First-principles data

According to rVV10, GaAl₃SeTe₅ (#6) (remark: without LO-TO splitting) has a top zone-centre optical mode of 392 1/cm.